Calculated properties

## Ge on Si's site near the interface of SiO2 on Si0.75Ge0.25(001) strained to Si, 1.2 Å deep in the a-SiO2 layer measured from interface 1, bonded to 4 O
r²SCAN results
remark: one site in one model; shallow levels aren't counted
stable charge across the gap of Si0.75Ge0.25: 0.00 e